1. a free-standing (110) film of 8 cation layers cut from polar orthorhombic (Pca21) HfO2, polar axis c, with 3 × (O replaced by NH) on each face per 36 Å² cell: r2SCAN+rVV10 (remark: not checked against measurements; sensitive to the arrangement of H) absolute electrostatic potential energy difference between the vacuum regions on either side of the slab 0.01 eV, ionization potential change ΔI compared with the bare slab (bulk valence band top to vacuum level, both faces averaged) -0.08 eV
2. vacuum-separated ZrO2 (110) slab containing 8 cation planes and constructed from the non-centrosymmetric orthorhombic structure (space group Pca2_1), polar axis c, with 3 HF taken up on each face per 37 Å² cell: r2SCAN+rVV10 (remark: not checked against measurements; sensitive to the arrangement of H) absolute electrostatic potential energy difference between the vacuum regions on either side of the slab 0.00 eV, ionization potential change ΔI compared with the bare slab (bulk valence band top to vacuum level, both faces averaged) 1.76 eV
3. vacuum-separated Hf0.5Zr0.5O2 (010) slab containing 6 cation planes and constructed from the non-centrosymmetric orthorhombic structure (space group Pca2_1), polar axis c, Hf and Zr in alternate planes, with 1 HF taken up on each face per 27 Å² cell: r2SCAN on r2SCAN+rVV10 geometries (remark: not checked against measurements; sensitive to the arrangement of H) absolute electrostatic potential energy difference between the vacuum regions on either side of the slab 0.00 eV
4. unsupported (101) slab of rutile TiO2 (space group P42/mnm) containing 6 cation layers, 2×1 cell, with 5 HF taken up on each face per 50 Å² cell: PBEsol on r2SCAN+rVV10 geometries (remark: not checked against measurements; some molecules are loosely bound and turn easily; sensitive to the arrangement of H) absolute electrostatic potential energy difference between the vacuum regions on either side of the slab 0.00 eV